Crystal & Space group & Case & Method & Remark & Result \\
\hline
NbTe3 & Cmcm & - & DFT-r2SCAN & - & crystal density 7.09 g cm⁻³; formation energy ΔE$_{cp}$ relative to the most competing phases 34 meV atom⁻¹; atomisation energy per atom 3.72 eV atom⁻¹; DOS(E$_{F}$) 0.42 per eV per atom \\
Zr4Mo7TeO32 & P1 & (111) surface & DFT-r2SCAN & perhaps lowered by a distortion & E$_{surf}$ 0.78 J/m² \\
wolframite InTaO$_{4}$ & - & O vacancy (VO) & r2SCAN, against HSE06's band edges & - & O vacancy donor level below the CBM 2.03 eV; acceptor charge transition level referenced to the VBM 4.73 eV; depth of the defect's deepest level from the nearer band edge 2.03 eV \\
DyAgTe$_{2}$ & P-42$_{1}$m & - & r2SCAN+rVV10 & - & formation energy -1.08 eV atom⁻¹ \\
ScZrNi$_{2}$Sn$_{2}$ & R3m & - & r2SCAN+rVV10 & - & magnetic moment 0.00 μB per atom \\
Pr$_{2}$MgPd$_{2}$ & P4/mbm & - & DFT-r2SCAN & - & G 25 GPa; elastic modulus 66 GPa \\
Pb$_{6}$SiO$_{8}$ & F-43m & - & r2SCAN+rVV10 & - & bulk elastic modulus 40 GPa \\
Cd$_{3}$BeS$_{4}$ & I-42m & - & DFT-HSE06 & - & calculated min. direct gap 2.71 eV; calculated band gap with SOC 2.69 eV \\